{"compound": "Al₂C₂NTi₅", "space_group": "R3̄m", "system": "Hf-on-Ti substitution (next to 3 C), 1/20 substitution", "method": "DFT-r2SCAN", "energy of substitution [eV]": 0.35}
{"compound": "Al₄Cu₅", "space_group": "I4/mmm", "system": "Ni-on-Cu substitution (next to 4 Al and 8 Cu), 1/15 substitution", "method": "r2SCAN+rVV10", "energy of substitution [eV]": -0.72}
{"compound": "Zr2Ni2P3", "space_group": "P-1", "system": "Pt substituting for Ni (site 1 of 2), 1 in 8", "method": "DFT (LDA)", "remark": "doubtful: it includes the strain energy of another functional's geometry", "energy of substitution [eV]": 0.57}
{"compound": "L12 trinickel aluminide", "system": "Rh-on-Al substitution, 1/8 substitution", "method": "PET-OMat-S (machine-learned potential)", "energy of substitution [eV]": 1.87}
{"compound": "BaCuP₃Si₂", "space_group": "P2₁/m", "system": "Sr-on-Ba substitution, 1/6 substitution", "method": "r2SCAN+SOC", "remark": "doubtful: it includes the strain energy of another functional's geometry", "energy of substitution [eV]": 0.43}
{"compound": "zinc blende gallium(III) nitride", "system": "F-on-N substitution, 1/16 substitution", "method": "DFT-PBEsol", "energy of substitution [eV]": 0.34}
{"compound": "CuNb₂Ti", "space_group": "P4mm", "system": "Mo-on-Ti substitution, 1/8 substitution", "method": "rev-vdW-DF2", "remark": "doubtful: it includes the strain energy of another functional's geometry", "energy of substitution [eV]": 0.35}
{"compound": "C₂InPTi₄", "space_group": "P6̄m2", "system": "Sc-on-Ti substitution (site 2 of 2), 1/16 substitution", "method": "SevenNet-0 (machine-learned potential)", "energy of substitution [eV]": 0.13}
{"compound": "Mo₄TaV₃", "space_group": "Pmmm", "system": "Ti-on-vanadium substitution (site 1 of 2), 1/12 substitution", "method": "OFR2", "remark": "doubtful: it includes the strain energy of another functional's geometry", "energy of substitution [eV]": 0.29}
{"compound": "O₈Si₃Zn₂", "space_group": "C2/m", "system": "S-on-O substitution (site 1 of 4), 1/24 substitution", "method": "DFT (LDA)", "remark": "doubtful: it includes the strain energy of another functional's geometry", "energy of substitution [eV]": 3.36}
{"compound": "NaUO3", "space_group": "Pnma", "system": "Cl substituting for O (4-fold site), 1 in 24", "method": "DFT-r2SCAN", "remark": "doubtful: it includes the strain energy of another functional's geometry", "energy of substitution [eV]": 3.34}
{"compound": "Cd₃SeTe₂", "space_group": "P4̄m2", "system": "S-on-Te substitution (site 2 of 3), 1/8 substitution", "method": "DFT-HSE06", "energy of substitution [eV]": -0.26}
{"compound": "Al₃As₂InSb₂", "space_group": "Cm", "system": "Ga-on-In substitution, 1/4 substitution", "method": "DFT-r2SCAN", "energy of substitution [eV]": -0.09}
{"compound": "CdHg3Se3Te", "space_group": "R3m", "system": "Zn substituting for Hg, 1 in 12", "method": "r2SCAN+D4", "energy of substitution [eV]": -0.98}
{"compound": "ScMn3Ni8", "space_group": "P3m1", "system": "Cu substituting for Mn (next to 3 Mn, 12 Ni and 1 Sc), 1 in 9", "method": "MACE-MPA-0 (machine-learned potential)", "energy of substitution [eV]": 0.19}
{"compound": "gurimite (barium orthovanadate)", "system": "Ir-on-vanadium substitution, 1/8 substitution", "method": "TPSS", "remark": "doubtful: it includes the strain energy of another functional's geometry", "energy of substitution [eV]": 8.58}